At the r2SCAN on r2SCAN+rVV10 geometries level, intact adsorbed RuO4 on bare (110)-oriented molybdenum surface (coverage 0.89 × 10¹⁴ cm⁻²) (remark: partly dissociated, with a bond stretched by over 18%; at best metastable, as a reacted form is lower) shows a Φ_(surface+adsorbate) of 4.94 eV.
According to r2SCAN on r2SCAN+rVV10 geometries, intact adsorbed SOCl2 on bare RuAl(110) (coverage 1.00 per nm²) (remark: partly dissociated, with a bond stretched by over 18%; at best metastable, as a reacted form is lower) has a Φ_(surface+adsorbate) of 5.16 eV.
According to r2SCAN on r2SCAN+rVV10 geometries, intact adsorbed WF6 on Ir(111) with a quarter monolayer of O adsorbed at fcc hollows in a (2×2) pattern (coverage 0.98 × 10¹⁴ cm⁻²) (remark: partly dissociated, with a bond stretched by over 18%; a bond of the surface opens) has a Φ_(surface+adsorbate) of 7.09 eV.
According to r2SCAN on r2SCAN+rVV10 geometries, reacted SiH2(NMe2)2 (split into C4H13N2Si (on Ru) and H (on Ru)) on bare (0001)-oriented ruthenium surface (coverage 0.99 × 10¹⁴ cm⁻²) (remark: other products may be lower) has a Φ_(surface+adsorbate) of 3.90 eV.